First-principles data

PET-MAD-S 1.6 (machine-learned potential) predicts that orthorhombic CdMgY2Cs2Se6 (space group Amm2, #38) (remark: without LO-TO splitting) has a highest zone-center phonon frequency of 335 cm-1.